Simulation summary

HSE06 predicts that Li on Al's site next to Zn on Al's site in wurtzite AlN (P63mc) (charge -1, spin 1, about Cs symmetry, nucleus: Al with 4 N at 1.86 to 1.91 Å, 4.63 Å from the atom with the most spin, mean of 4 alike) (remark: the isotropic part lacks core polarization) has a ²⁷Al isotropic hyperfine coupling constant of -14.0 MHz and an axial part b of the aluminum-27 hyperfine interaction (A∥ = A_iso + 2b) of 0.54 MHz.